Formula & Space group & Case & Method & Average volume per atom [Å³ per atom] \\
\hline
SnGe2Si2 & Imm2 & +3% uniaxial strain along [100] & DFT-r2SCAN & 24.3 \\
tetragonal antimony oxybromide & P4/nmm & - & DFT (LDA) & 18.8 \\